Compound & Symmetry & Functional & Remark & Energy of mixing ΔE_mix (reference states: CaAlTaO5 and CaGaTaO5, both in space group C2/c) [meV per atom] \\
\hline
Al1 Ca2 Ga1 O10 Ta2 & C2 & hybrid DFT (HSE06) & doubtful: it includes the strain energy of another functional's geometry & 0.646 \\